Simulation summary

* BST50 [Amm2], Ta at the Ti position (Ta(Ti)), 1 of 6 replaced: r²SCAN (remark: doubtful) energy of substitution 0.68 eV